First-principles data

Crystal  Symmetry  Case  Method  Remark  Highest-frequency Γ mode without LO–TO splitting [cm-1]  observed
TlAlS₂  I4̄m2  -  r2SCAN  without LO-TO splitting  466  -
Al2BP3  P3m1  -  PBEsol  without LO-TO splitting  704  -
Sr₂CuZn  R3m  -  HSE06  without LO-TO splitting  152  -
Hf₂Mn₃Ga  R3̄m  +1% isotropic strain within the (0001) plane  r2SCAN  without LO-TO splitting  347  -
MnAu₂Ga  Fm3̄m  uniaxial strain ∥ [110]: -1.2%  PBEsol  without LO-TO splitting  177  -
Sn₆SiO₈  F4̄3m  external pressure of 2.5 GPa  HISS  without LO-TO splitting  888  -
WPt₃  I4/mmm  external pressure of 5 GPa  HSE06  without LO-TO splitting  193  -
TiPd₅Zn  P4/mmm  -  PBEsol  without LO-TO splitting  251  -
MnCo₃  Pm3̄m  -  r2SCAN  without LO-TO splitting  310  -
Mn₃Ga  Fm3̄m  -  PBEsol  not the ground state; without LO-TO splitting  291  -
NaNO2  Imm2  at 10 GPa  PBEsol  without LO-TO splitting  1383  NaNO2 (ferroelectric, Imm2) at ambient pressure: highest zone-centre phonon = 1320 cm⁻¹ (298 K, nu1 internal mode, A1; only TO frequencies listed)
CsCdBiBr₆  P312  -  PBEsol  without LO-TO splitting  162  -
Co3NiRu4  Im-3m  on the lattice of Co3NiMn4  r2SCAN  without LO-TO splitting  320  -
Sc₂LiGa₃  P3m1  -  PBEsol  without LO-TO splitting  492  -
VRhSn  F-43m  on the lattice of TaRhSn  r2SCAN  without LO-TO splitting  197  -
Hf₃Mn₂In  Cmmm  -  r2SCAN  doubtful: a missing or small moment may come from starting with too little spin, or none; without LO-TO splitting  237  -